DFT results

W2S3Se in Pm by PET-OMat-S (machine-learned potential) (remark: doubtful: it includes the strain energy of another functional's geometry) → ΔHf -0.73 eV atom⁻¹